Formula, Space group, Functional, Plasmonic quality factor −ε1/ε2 at 350 nm, Power reflection coefficient at 350 nm [%], Polarization contrast in reflectance at 350 nm [points]
cubic HgTe, "F-43m, no. 216", r2SCAN+rVV10, 0.00, 30, 0